Simulation summary

orthorhombic cupric sulfide (Cmcm), crystal structure from r²SCAN, cell edges a, b, c in order of increasing length by PBEsol + Boltzmann transport with a constant mean free path (remark: the same calculation in r2SCAN missed its lab check; so anisotropic that a polycrystal's value can lie far from the mean) -> initial slope dρ_H/dB of the ordinary Hall resistivity for B ∥ a at 295 K (negative if electron-like) 3.45 ×10⁻¹⁰ m³/C, ordinary low-field Hall coefficient R<sub>H</sub> for B ∥ b at 295 K (negative for electrons) 4.27 ×10⁻¹⁰ m³/C, low-field ordinary Hall coefficient R<sub>H</sub> at 295 K for B ∥ c 6.53 ×10⁻¹⁰ m³/C, ordinary Hall effect (OHE) coefficient averaged over orientations at 295 K (weak field, negative for electrons) 4.75 ×10⁻¹⁰ m³/C
bare Ru(0001), ordered monolayer of the carboxylic acid C13H26O2 (R-COOH → RCOO* + ½ H2, R = dodecyl), 3.97 molecules per nm², 1 per cell by rev-vdW-DF2 -> number of gauche torsions along the tails, N<sub>g</sub> 0 per cell, average number of bonds between adsorbate and surface, N<sub>b</sub> 2 per molecule, avg. bond length, adsorbate O to substrate Ru 2.10 Å